First-principles data

1. amorphous phase of In-Ga-Zn-O with 3:1:1 cation stoichiometry, 12 O atoms (those within 4 Å of the defect) at an O vacancy holding one H (charge -1; as H on metal; the missing O was bonded to 2 In and 1 Ga; nearest metals Ga at 1.9 Å, In at 2.2 Å, In at 2.5 Å, In at 3.5 Å and In at 3.7 Å): DFT-r2SCAN (remark: not checked against measurements; a learned potential made the glass; it may ionize in a larger cell; metals trap two of the electrons, and in HSE06 such forms are almost never as stable as charge +1; without the cell's charged background, about 0.2 eV higher per unit of positive charge) average defect-induced change in the initial-state O 1s binding energy of the same atoms -0.17 eV
2. the gas-phase dissociation Mo(C4H6)(CO)4 → Mo(C4H6)(CO)3 + CO, ligand: butadiene: B2GP-PLYP-D3(BJ)//ωB97X-D3(BJ) (remark: not checked against measurements) 0 K bond dissociation energy 1.42 eV
3. ferroelectric LiNbO3 [R3c], P on Nb's site: r2SCAN with HSE06 band edges E_ZPL (electron capture, initial charge +2) 3.02 eV, lattice relaxation energy for electron capture by the +2 charge state 2.30 eV, average phonon energy for electron capture in charge state +2 26 meV, lower-bound estimate of the Huang–Rhys parameter S for electron trapping in charge state +2 90.1, classical electron capture barrier for charge state +2 0.06 eV
4. surface reaction CH2C(C)CH2(a) → CH2CCH2(a) + C(a) over Al-terminated CuAl2(001) (θ phase): r2SCAN+rVV10//rev-vdW-DF2 (remark: the same calculation in rev-vdW-DF2 missed its lab check; the surface itself rearranges; the saddle has no imaginary mode on a rigid slab; a much lower path may exist) activation barrier relative to the adsorbed reactant 1.89 eV